Sc3PdPt2In3 [P-62m] by DFT-r2SCAN => atomic volume 19.3 Å³/atom
K3Ag4F12 [Im-3] by DFT-r2SCAN => atomic volume 16.2 Å³/atom
Sc3Pd4Si4 [Immm] by DFT-r2SCAN => atomic volume 16.2 Å³/atom
Sr8ON3 [P63mc] by r2SCAN+rVV10 => atomic volume 27.3 Å³/atom
Sr2YPt4Sn3 [P-4m2] by DFT-r2SCAN => atomic volume 23.9 Å³/atom
KEuCu2F8 [I422] by DFT-r2SCAN => atomic volume 13.9 Å³/atom
VMn2CoIr2Ga2 [P-4m2] by DFT-r2SCAN => atomic volume 13.4 Å³/atom
Sr3ScHf2As6 [C2/m] by r2SCAN+rVV10 => atomic volume 24.6 Å³/atom
Cs3AmF7 [Cm] by DFT-r2SCAN => atomic volume 23.4 Å³/atom
MoSeS3Cl [P-1] by r2SCAN+rVV10 => atomic volume 22.3 Å³/atom
Ba2AuGe3 [Fmmm] by DFT-r2SCAN => atomic volume 27.9 Å³/atom
Y3Fe8Al [R3m] by DFT-r2SCAN => atomic volume 15.8 Å³/atom
LiMn3Cl8 [C2/m] by r2SCAN+U+rVV10 => atomic volume 22.0 Å³/atom
Li4Mn3Fe3Sb2O16 [P1] by r2SCAN+U => atomic volume 10.5 Å³/atom
RhPt2 [Cmcm] by DFT-r2SCAN => atomic volume 14.9 Å³/atom
Ba4AuN [Cmcm] by DFT-r2SCAN => atomic volume 42.1 Å³/atom
Y2HfRh3 [P-3m1] by DFT-r2SCAN => atomic volume 19.0 Å³/atom
Ca3MgSn12 [P4/mmm] by DFT-r2SCAN => atomic volume 26.3 Å³/atom
Fr3NaLi2(BO3)2 [P-1] by DFT-r2SCAN => atomic volume 17.7 Å³/atom
La2TaIr3 [R-3m] by DFT-r2SCAN => atomic volume 20.1 Å³/atom
C13H11NSSe [P-1] by r2SCAN+rVV10 => atomic volume 10.5 Å³/atom
Ca2Pd9Bi [P4/mmm] by DFT-r2SCAN => atomic volume 17.1 Å³/atom
TlAg(SO4)2 [C2/m] by DFT-r2SCAN => atomic volume 14.0 Å³/atom
Y2Au3Al4Ge [P-4m2] by DFT-r2SCAN => atomic volume 19.4 Å³/atom
ordered Na0.5Li0.5NbSe2 [P-3m1] by DFT-r2SCAN => atomic volume 19.3 Å³/atom
CaLa2P [R-3m] by r2SCAN+rVV10 => atomic volume 36.3 Å³/atom
TlPd(SO4)2 [P-1] by DFT-r2SCAN => atomic volume 14.1 Å³/atom
Mg2Ag4Au3 [C2/m] by DFT-r2SCAN => atomic volume 17.4 Å³/atom
Sc4IrZn3 [P4/mmm] by DFT-r2SCAN => atomic volume 17.9 Å³/atom
RbLaGeSe4 [P21] by r2SCAN+rVV10 => atomic volume 30.6 Å³/atom
BaCu2Sn2 [I4/mmm] by DFT-r2SCAN => atomic volume 23.9 Å³/atom
La2Pt2Al [C2/c] by DFT-r2SCAN => atomic volume 23.1 Å³/atom